First-principles data

PET-OMAD-S (machine-learned potential) predicts that monoclinic indium gallium aluminum arsenide (In$_{2}$GaAlAs$_{4}$) (Cm, No. 8) has an average volume per atom of 25.5 Å^3/atom. hybrid DFT (HSE06) gives trigonal intermetallic BaSrZn$_{2}$In$_{2}$ (P$\bar{3}$m1, No. 164) a bulk elastic modulus of 34 GPa. MACE-MPA-0 (machine-learned potential) predicts that CoPt5 (P4/mmm) has an E$_{form}$ of -0.05 eV per atom. hybrid DFT (HSE06) gives L21 TiCo$_{2}$Ga (+4.5% biaxial strain in the (001) plane) (remark: doubtful) a DOS within ~0.2 eV of E$_{F}$ of 0.463 states/eV per atom, a spin polarization ratio near the Fermi energy of -14.06 % and a highest spin moment of any atom of 1.450 Bohr magnetons. DFT (r2SCAN) predicts that rhombohedral calcium nickel fluoride (CaNiF$_{6}$) (R$\bar{3}$, No. 148) (+4.5% uniaxial strain along [1-100]) has a lowest Γ-point phonon frequency excluding acoustic modes (imaginary reported as negative) of 110.5 1/cm, a mean electronic dielectric constant ε$_{∞}$ of 2.671 and a long-wavelength index of refraction (isotropic average) of 1.634. DFT-PBEsol gives tetragonal yttrium iridium copper carbide (Y$_{2}$IrCuC) (P4/mmm, No. 123) an average volume per atom of 18.3 Å^3/atom. SCAN+rVV10 gives Au7Co (Fm-3m) (remark: not the ground state) an E$_{form}$ of 0.02 eV per atom. DFT (r2SCAN) gives Sr2PI (P-3m1) an average volume per atom of 35.4 Å^3/atom. DFT (LDA) gives orthorhombic aluminum gallium nitride (AlGaN$_{2}$) (Cmmm, No. 65) an E$_{form}$ of -1.18 eV per atom. DFT (r2SCAN) predicts that monoclinic Ag3 Br1 F4 Na2 (Cm, No. 8) has a m$_{h}$* (harmonic average over directions) of 1.710 m0 and a maximum phonon frequency at Γ (simulation cell) of 364.6 1/cm. SevenNet-l3i5 (machine-learned potential) gives rhombohedral lead scandium ruthenium oxide (PbSc$_{2}$RuO$_{6}$) (R3, No. 146) (+1% biaxial strain in the (0001) plane) a strain energy E$_{s}$ of 1.741 meV atom⁻¹ and an average in-plane stress (σ$_{xx}$ + σ$_{yy}$)/2 (tensile > 0) of 2.143 GPa. DFT (LDA) predicts that tetragonal As4 Cd1 Mg1 Si2 (I$\bar{4}$, No. 82) has an average volume per atom of 22.9 Å^3/atom. mBEEF gives Ca2Rh3As (R-3m) a computed band-gap energy of 0.00 eV. DFT (r2SCAN) gives tetragonal Hg1 K2 S4 Si1 (I$\bar{4}$2m, No. 121) an E$_{form}$ of -0.91 eV per atom. DFT (LDA) gives rhombohedral Li1 Rh1 S1 Se1 (R3m, No. 160) a m$_{h}$* (harmonic average over directions) of 1.386 m0. r²SCAN-L predicts that B2NP (I-42d) has a m$_{h}$* (harmonic average over directions) of 0.844 m0.